Crystal  System  Functional  Remark  Reaction energy for filling the oxygen vacancy with ½F2 (charge state 0 → +1, Fermi level at the CBM, negative if favorable) [eV]  Reaction energy for filling the oxygen vacancy with ½F2 (charge state +2 → +1, Fermi level at the CBM, negative if favorable) [eV]
substitutional F at the O site in low-density amorphous InGaZnO4 (ρ = 5.53 g/cm³)  O site, defect-free cell: d(O–Zn) = 2.07, 2.17 Å, d(O–In) = 2.09, 2.15 Å  r²SCAN  a learned potential made the glass; not checked against measurements; one site in one model  -4.56  -4.28